Task: estimate the rev-vdW-DF2 result for GeI₃ (R-3, #148) ((10-10) in-plane biaxial strain of +3%).
Answer: cell volume per atom 44.5 A^3/atom

Task: estimate the vdW-DF-cx result for Ga₂BPAs₂ (Imm2, #44) ((001) in-plane biaxial strain of +3%) (remark: doubtful: the gap is so narrow that the bands may be inverted).
Answer: electron effective mass m* 0.30 m0